Simulation summary

| Compound | System | Functional | Remark | Result |
|---|---|---|---|---|
| reaction Ti(N(CH3)2)2* → Ti(CH3NCH2)(N(CH3)2)* + H* on N/Ti-terminated TiN(100) | - | RPBE//rev-vdW-DF2 | the barrier may be too low, as DFT didn't follow the whole path; the top lies below the separated reactants or products | barrier height from the adsorbed reactant to the transition state 0.43 eV |
| dissociation of adsorbed C6H6 into adsorbed cyclo[CCHCHCHCHCH] and adsorbed H on Mo(321) | - | rev-vdW-DF2 | this method missed its lab check | barrier height from the adsorbed reactant to the transition state 0.84 eV; transition-state energy referenced to the vapor-phase reactant -1.63 eV |
| reaction Ta((CH3)3CN)(N(CH3)2)3* → Ta((CH3)3CN)(CH3NCH2)(N(CH3)2)2* + H* on N-terminated ε-TaN(10-11) | - | r2SCAN+rVV10//rev-vdW-DF2 | the same calculation in rev-vdW-DF2 missed its lab check | barrier height from the adsorbed reactant to the transition state 0.27 eV; transition-state energy referenced to the vapor-phase reactant -4.33 eV |
| reaction Al(Me-amd)Cl2* → AlCl2* + Me-amd* on Al-terminated θ-CuAl2(001) | Me-amd: N,N'-dimethylacetamidinate | optB88-vdW//rev-vdW-DF2 | the same calculation in rev-vdW-DF2 missed its lab check | barrier height from the adsorbed reactant to the transition state 0.52 eV; transition-state energy referenced to the vapor-phase reactant -1.51 eV |
| dissociation of adsorbed C2H2 into 2 adsorbed CH on Si-terminated PtSi(011) (lattice parameters b < a < c) | - | r2SCAN+rVV10//rev-vdW-DF2 | the same calculation in rev-vdW-DF2 missed its lab check; the surface itself rearranges | barrier height from the adsorbed reactant to the transition state 2.95 eV; transition-state energy referenced to the vapor-phase reactant 0.35 eV |
| surface decomposition of NH2* to NH* + H* on the Si termination of tetragonal-phase MoSi2(112) | - | rev-vdW-DF2 | this method missed its lab check | barrier height from the adsorbed reactant to the transition state 1.67 eV |
| transfer of an hfac ligand from adsorbed AlH(hfac) to the Rh(111) surface to leave adsorbed AlH | hfac: hexafluoroacetylacetonate | r2SCAN+rVV10//rev-vdW-DF2 | the same calculation in rev-vdW-DF2 missed its lab check; only an estimate, as no saddle converged; the slab's lower magnetic state isn't used | barrier height from the adsorbed reactant to the transition state 1.85 eV |
| the reaction Ru(PhEt)(chd)* → Ru(cyclo[CH2CHCHCHCHCH])(PhEt)* + H* on Ru(0001) precovered with 3.8 NH per nm² | 1.59 nm² cell, PhEt: ethylbenzene, chd: 1,3-cyclohexadiene | RPBE//rev-vdW-DF2 | the reactant is unbound in this method, so this means little | barrier height from the adsorbed reactant to the transition state 0.60 eV |
| reaction Ru(EtCp)2* → Ru(EtCp)* + (EtCp)* on Ru/Si-terminated CsCl-type RuSi(110) | - | RPBE//rev-vdW-DF2 | the saddle is mainly another motion than the bond's breaking; the reactant is unbound in this method, so this means little | barrier height from the adsorbed reactant to the transition state 2.57 eV |
| the reaction WI2* → WI* + I* on W(110) | - | RPBE//rev-vdW-DF2 | a bond is so stretched that an adsorbate may be little more than its pieces; the path may not begin at the reactant's pose | barrier height from the adsorbed reactant to the transition state 0.37 eV |
| elementary step Al(CH3)Cl* + * → Al(CH3)* + Cl* on RuAl(100) with Al termination | - | r2SCAN+rVV10//rev-vdW-DF2 | the same calculation in rev-vdW-DF2 missed its lab check | barrier height from the adsorbed reactant to the transition state 0.73 eV |
| Cl transfer from Al(Me-amd)Cl* to the Al/Sc-terminated Al3Sc(111) surface to give Al(Me-amd)* and Cl* | Me-amd: N,N'-dimethylacetamidinate | r2SCAN+rVV10//rev-vdW-DF2 | the same calculation in rev-vdW-DF2 missed its lab check | barrier height from the adsorbed reactant to the transition state 0.32 eV |
| surface reaction CH2C(C)NH2(ads) → CH2CC(ads) + NH2(ads) on Mo/N-terminated β-Mo2N(001) | - | r2SCAN+rVV10//rev-vdW-DF2 | the same calculation in rev-vdW-DF2 missed its lab check; the program warned about an electronic state | barrier height from the adsorbed reactant to the transition state 1.12 eV |
| elementary step SiClF2* → SiF2* + Cl* on the Ni-terminated (100) surface of δ-Ni2Si (axes b < a < c) | - | optB88-vdW//rev-vdW-DF2 | the same calculation in rev-vdW-DF2 missed its lab check | barrier height from the adsorbed reactant to the transition state 0.48 eV |
| elementary step SiIOH* + * → SiOH* + I* on Mo3Si(110) with Si termination | - | RPBE//rev-vdW-DF2 | - | barrier height from the adsorbed reactant to the transition state 0.17 eV |
| elementary step CHNH* + * → HCN* + H* on NbSi2(10-12) with Si termination | - | r2SCAN+rVV10//rev-vdW-DF2 | the same calculation in rev-vdW-DF2 missed its lab check; the surface itself rearranges | barrier height from the adsorbed reactant to the transition state 1.00 eV |
| surface reaction CH3C(C)NCHC_ads → CH2C(C)NCHC_ads + H_ads on single-crystal Ni(111) | - | r2SCAN+rVV10//rev-vdW-DF2 | the same calculation in rev-vdW-DF2 missed its lab check | barrier height from the adsorbed reactant to the transition state 1.39 eV |
| elementary step CH3NC(CH2)NCH3* → CH3NCNCH3* + CH2* over the Si termination of CoSi2(111) covered by an additional 16.1 Si atoms per nm² | 1.12 nm² surface supercell | optB88-vdW//rev-vdW-DF2 | the same calculation in rev-vdW-DF2 missed its lab check on clean surfaces' barriers; the barrier may be too high, as the path starts above the reactants' lowest state; the surface itself rearranges | barrier height from the adsorbed reactant to the transition state 1.89 eV; reverse activation barrier from the separately adsorbed products 0.78 eV |
| Al–amidinate bond cleavage on Al/Ni-terminated NiAl(110) (Al(iPr-amd)Cl2* → AlCl2* + iPr-amd*) | iPr-amd: N,N'-diisopropylacetamidinate | RPBE//rev-vdW-DF2 | the reactant is unbound in this method, so this means little | barrier height from the adsorbed reactant to the transition state 0.63 eV |
| the reaction AlI* → Al* + I* on Al-terminated Al3Ti(110) | - | r2SCAN+rVV10//rev-vdW-DF2 | the same calculation in rev-vdW-DF2 missed its lab check | barrier height from the adsorbed reactant to the transition state 0.62 eV; transition-state energy referenced to the vapor-phase reactant -2.01 eV |
| reaction CH3CH2CHC* → CH3CHCHC* + H* on Si-terminated ZrSi2(021) (axes c < a < b) | - | optB88-vdW//rev-vdW-DF2 | the same calculation in rev-vdW-DF2 missed its lab check | barrier height from the adsorbed reactant to the transition state 0.96 eV |
| reaction C2H6* → 2 CH3* on Si-terminated MnP-type RhSi(011) (axes b < a < c) | - | RPBE//rev-vdW-DF2 | the reactant is unbound in this method, so this means little | barrier height from the adsorbed reactant to the transition state 2.18 eV |
| NH2* dissociation to NH* + H* on the NiSi(111) surface exposing both Ni and Si | - | optB88-vdW//rev-vdW-DF2 | the same calculation in rev-vdW-DF2 missed its lab check | barrier height from the adsorbed reactant to the transition state 0.92 eV |
| reaction Ir(C2H4)(Cp)* → Ir(C2H4)* + (Cp)* on Si-terminated IrSi(011) (axes b < a < c) | - | rev-vdW-DF2 | this method missed its lab check | barrier height from the adsorbed reactant to the transition state 0.36 eV |